Simulation summary

| Compound | Space group | System | Theory | Result | experiment |
|---|---|---|---|---|---|
| Ag9InSnSb | P4mm | neutral Ag vacancy (VAg) (next to 8 Ag and 4 Sb), 24-atom simulation cell | PBE | density of states N(E) averaged over approximately E_F ± 0.4 eV 0.364 states/eV per atom | - |
| CaIn | I4/mmm | neutral C at an interstitial site (C_i), 32-atom simulation cell | PBEsol | density of states N(E) averaged over approximately E_F ± 0.4 eV 0.477 states/eV per atom | - |
| AgCuAl3 | P3m1 | - | RPBE | density of states N(E) averaged over approximately E_F ± 0.4 eV 0.310 states/eV per atom | - |
| Fe | I4/mmm | - | PBE | density of states N(E) averaged over approximately E_F ± 0.4 eV 1.255 states/eV per atom; maximum atom-resolved spin moment 1.542 Bohr magnetons | Fe (γ (fcc)): ordered moment = 0.7 μB (for Fe, precipitates in fcc copper, 1.5-4.6 K, neutron diffraction) |